DFT results

r2SCAN meta-GGA run on Ti6IrZn (space group Pm-3, no. 200) finished: reflectance at 450 nm = 52 %, reflectance at 550 nm = 58 %, reflectance at 633 nm = 63 %, reflectance at 650 nm = 62 %